Calculated properties

Within a mean-field microkinetic model on optB88-vdW//rev-vdW-DF2 (worse than guessing on published processes), HfSi growth by thermal ALD from sequential pulses of HfF$_{4}$ and SiH$_{3}$CH$_{3}$ on Si-terminated HfSi(210) (indexed with b < c < a) (doses: 10 Pa for 2 s then 100 Pa for 10 s, with 5 s purges) (remark: this model missed its lab check; saturation is unsure, as dense layers rebuild the surface; no growth of HfSi, with solid SiC favoured; that may be false, as this functional puts deposition too far uphill) is found to have a net per-cycle Hf growth at 200 °C of 0.00 atoms/nm², a net per-cycle Si growth at 200 °C of 0.00 atoms/nm², a net per-cycle Hf growth at 300 °C of 0.00 atoms/nm² and a net per-cycle Si growth at 300 °C of 0.00 atoms/nm².
Within a mean-field microkinetic model on rev-vdW-DF2 (worse than guessing on published processes), thermal ALD of HfN on Hf/N-terminated HfN(100) from Hf(N(CH3)2)3Cp, then (CH3)2NNH2 (doses: 10 Pa for 2 s then 100 Pa for 10 s, with 5 s purges) (remark: this model missed its lab check; the model lacks some of a nitride's states, so a lack of growth may be false; growth from the precursor alone may be false; the model has no sink for the precursor's carbon, so any that stays limits growth; saturation is unsure, as dense layers rebuild the surface; no growth of HfN; that may be false, as this functional puts deposition too far uphill) is found to have a net per-cycle Hf growth at 100 °C of 0.00 atoms/nm², a net per-cycle N growth at 100 °C of 0.00 atoms/nm², a net per-cycle Hf growth at 200 °C of 0.013 atoms/nm² and a net per-cycle N growth at 200 °C of 0.017 atoms/nm².